Calculated properties

When a surface Ge atom (bonded to H and 2 Ge, and to C of the adsorbate; 1.4 Å below the adsorbate-free surface's top heavy atom) beside reacted acetylacetone (enol) (inserted into a surface Ge-Si bond) on OH/H-terminated Si<sub>0.5</sub>Ge<sub>0.5</sub>(100) (OH on Si and H on Ge of each dimer, alternating sides along the row) (coverage 0.82 × 10¹⁴ cm⁻²) is calculated with r²SCAN on r²SCAN+rVV10 geometries (remark: one random arrangement of the alloy; other products may be lower), the Bader charge of Ge (ground state) is 0.62 e and the Bader charge of Ge (with the core hole, counting its charge) is 0.37 e.
We ran r²SCAN-D4//ωB97X-D3(BJ) on the gas-phase dissociative ionization e⁻ + SnCl3(acac) → SnCl2(acac) + Cl⁺ + 2 e⁻ (acac: acetylacetonato) (remark: not checked against measurements) and found that its thermochemical threshold energy at 0 K is 16.46 eV.